First-principles data

[HSE06@PBE] WMoSe3Te, sheet, +1.5% uniaxial strain along a shortest lattice vector, other dimensions held (remark: doubtful): ionization energy = 5.42 eV
[SevenNet-l3i5 (machine-learned potential)] BiBa2NbO6 (P4/mmm): shear modulus (Hill average) = 55.78 GPa, Young's modulus (Hill average) = 142.3 GPa, elastic constant C11 = 229.0 GPa, elastic constant C12 = 51.22 GPa, elastic constant C13 = 49.08 GPa, elastic constant C33 = 196.9 GPa
[DFT (PBE)] cinnabar-type CdTe (P3121), +3% biaxial strain in the (10-10) plane: lattice constant c = 10.75 Å, density = 6.058 g/cm³, mean distance to the nearest neighbour = 2.907 Å, shortest distance from Te to its first shell of neighbours = 2.905 Å, longest distance from Te to its first shell of neighbours = 2.942 Å, strain normal to the (10-10) plane = -2.903 %; vs measured: unstrained CdTe (F-43m): density = 5.86 g/cm³ (300 K)
[DFT (PBEsol)] Ta2Nb3N5 (P-6m2), -0.8% biaxial strain in the (0001) plane: strain normal to the (0001) plane = 0.308 %